{"formula": "interstitial F in amorphous Ga-Zn oxide (Ga:Zn = 5:1)", "case": "mean over sites", "xc": "r²SCAN + transition-state theory", "remark": "a learned potential made the glass; not checked against measurements; a lower hop is often missed; one hop doesn't show how mobile it is", "log10 Γ for the lowest-barrier hop of F to another site, Γ in s⁻¹, q = -1, 100 °C": 1.3, "log10 Γ for the lowest-barrier hop of F to another site, Γ in s⁻¹, q = -1, 250 °C": 4.6, "log10 Γ for the lowest-barrier hop of F to another site, Γ in s⁻¹, q = -1, 400 °C": 6.4}
{"formula": "hydrogen interstitial (H_i) in amorphous In-Sc oxide with In:Sc = 5:1", "case": "mean value over the sites", "xc": "HISS + transition-state theory with r²SCAN prefactors", "remark": "a learned potential made the glass; not checked against measurements; in r2SCAN it would probably ionise first at some sites", "log10 rate constant (s⁻¹) at 100 °C for M–H → M′–H transfer over the lowest barrier, q = -1": 2.1, "log10 rate constant (s⁻¹) at 250 °C for M–H → M′–H transfer over the lowest barrier, q = -1": 5.3, "log10 rate constant (s⁻¹) at 400 °C for M–H → M′–H transfer over the lowest barrier, q = -1": 7.0}